KEuCl3 (Cmcm) / r2SCAN+rVV10 (remark: the magnetic order is undecided) / net spin moment 1.40 μ_B/atom
Rb2LiBr3 (Cmcm) / r2SCAN+rVV10 / net spin moment 0.00 μ_B/atom
MgGa2S4 (I-4) / r2SCAN+rVV10 / net spin moment 0.00 μ_B/atom
HfAuGa (F-43m) / GGA-PBE / net spin moment 0.00 μ_B/atom